{"formula": "Ga2O3", "sg": "Pbcn", "xc": "HSE06", "magnetization M [μB per atom]": 0.00}
{"formula": "Y4Si3", "sg": "I-43d", "xc": "r²SCAN", "magnetization M [μB per atom]": 0.00}
{"formula": "MoAl31Bi16P16", "sg": "C2", "xc": "r2SCAN+rVV10", "remark": "the magnetic order is undecided", "magnetization M [μB per atom]": 0.05}
{"formula": "La4Ru", "sg": "Pbcm", "xc": "r²SCAN", "magnetization M [μB per atom]": 0.00}
{"formula": "Hg2GeSiAs4", "sg": "I-4", "xc": "r2SCAN+rVV10", "magnetization M [μB per atom]": 0.00}
{"formula": "Bi4GeS7", "sg": "C2/m", "xc": "vdW-DF-cx", "magnetization M [μB per atom]": 0.00}
{"formula": "LaSnSbO6", "sg": "P312", "xc": "r²SCAN", "magnetization M [μB per atom]": 0.00}
{"formula": "Ti5In2Al", "sg": "I4/mmm", "xc": "r2SCAN+rVV10", "remark": "the magnetic order is undecided", "magnetization M [μB per atom]": 0.00}
{"formula": "Hf24ZrGe7O64", "sg": "P-42m", "xc": "r²SCAN", "magnetization M [μB per atom]": 0.00}
{"formula": "CaAgGa", "sg": "P-6m2", "xc": "r²SCAN", "magnetization M [μB per atom]": 0.00}
{"formula": "Hg8Cd15MoSe16S8", "sg": "P1", "xc": "r2SCAN+rVV10", "magnetization M [μB per atom]": 0.00}
{"formula": "Nb10Ge6S", "sg": "P-31m", "xc": "r²SCAN", "magnetization M [μB per atom]": 0.00}
{"formula": "Pr2WN4", "sg": "Fddd", "xc": "r²SCAN", "remark": "4f moments left out", "magnetization M [μB per atom]": 0.00}
{"formula": "MgGa2SnN4", "sg": "Pc", "xc": "r2SCANh", "magnetization M [μB per atom]": 0.00}
{"formula": "Nb3Se4", "sg": "P63/m", "xc": "PBEsol", "magnetization M [μB per atom]": 0.00}
{"formula": "CdAlSbSe", "sg": "Pca2_1", "xc": "r2SCAN+rVV10", "magnetization M [μB per atom]": 0.00}
{"formula": "Lu6ZnIn5O18", "sg": "Cm", "xc": "r2SCANh", "remark": "the magnetic order is undecided", "magnetization M [μB per atom]": 0.03}
{"formula": "BiSc7In8Se16", "sg": "C2/m", "xc": "HSEsol", "magnetization M [μB per atom]": 0.00}
{"formula": "ZnMnGeO4", "sg": "Pnma", "xc": "r2SCANh", "magnetization M [μB per atom]": 0.00}
{"formula": "Bi8In3Nb4SbO28", "sg": "P2/m", "xc": "HSE06", "magnetization M [μB per atom]": 0.00}
{"formula": "Nd4Rh7Bi6", "sg": "Im-3m", "xc": "r²SCAN", "remark": "4f moments left out", "magnetization M [μB per atom]": 0.00}
{"formula": "WPd72Si23", "sg": "P1", "xc": "PBEsol", "magnetization M [μB per atom]": 0.00}
{"formula": "Ba5V5O14", "sg": "P-3m1", "xc": "r²SCAN", "magnetization M [μB per atom]": 0.04}
{"formula": "NbWSi", "sg": "Pnma", "xc": "r²SCAN", "magnetization M [μB per atom]": 0.00}